Calculated properties

At the r²SCAN level, near-interfacial oxygen vacancy in the Al2O3/Al0.25Ga0.75N(0001) system (interface 1: amorphous Al2O3 on the (0001) Ga-terminated face of Al0.25Ga0.75N, site 0.8 Å into the Al2O3, bonded to 2 Al + 1 Ga) (remark: one site in one model; a nearby site is lower; a lower state of another sort isn't counted; a lower structure may be missing; the same calculation in HSE06 missed its lab check) shows an ε(+2/0) − E_VBM, Al0.25Ga0.75N of 1.75 eV.
At the HISS level, an N vacancy near the interface of a Si3N4 layer on the polar faces of Al0.25Ga0.75N (5.3 Å into amorphous Si3N4 from interface 2 (N face, (000-1), of Al0.25Ga0.75N), site bonded to 3 Si) (remark: one site in one model; includes a wider rearrangement of the stack; not converged with the cell's size; the same calculation in HSE06 missed its lab check) shows an ε(+3/+1) − E_VBM, Al0.25Ga0.75N of 2.37 eV.
At the TASK level, an N dangling bond (backed by two Al and one Ga) near the interface of SiO2 on the polar faces of Al0.25Ga0.75N (in the Al0.25Ga0.75N, 1.0 Å away from interface 2 with SiO2, nitrogen face (000-1)) (remark: one site in one model; the same calculation in HSE06 failed its lab check on Si and SiC) shows an ε(0/-1) − E_VBM, Al0.25Ga0.75N of 1.32 eV.